First-principles data

With r2SCAN meta-GGA, we obtain for orthorhombic Sc2Pt4AlSi(010) surface [Amm2] (5.3 Å thick layer) a surface energy γ of 1.9 J m⁻².
With DFT (PBEsol), we obtain for the (110) surface of MgRuGa [I4mm] (9.0 Å film) a surface energy γ of 1.6 J m⁻².
Calculations on the (11-20) surface of Hf2CSi [P63/mmc] (6.5 Å film) with PET-OMat-S (machine-learned potential) yield a surface energy γ of 1.8 J m⁻².
With DFT (PBEsol), we obtain for monoclinic Ca3Mg2Ga4(110) surface [C2/m] (12.4 Å thick layer) a surface energy γ of 0.9 J m⁻².